At the PBE0-D3(BJ) level, the gas-phase reaction Pt(iPrCp)2 → Pt(iPrCp) + iPrCp shows a d_min(Pt-C) to the leaving ligand in the reactant of 2.098 Å, a largest Pt-C separation between the centre and the leaving ligand in the reactant of 2.795 Å, a Wiberg-Mayer bond order to the leaving group (total) of 1.16, a Σq_Bader over the atoms of the leaving ligand, reactant state of -0.13 e and a vertical bond dissociation energy, electronic energy only of 404 kJ/mol.